Computed values

crystal, functional, remark, κAF(300 K) [W/(m K)], 300 K thermal diffusivity [mm²/s]
a-Te48As30Ge11Si11, r2SCAN+rVV10, a learned potential made the glass; this method failed its lab check; its conductivities tend to be low, 0.128, 0.104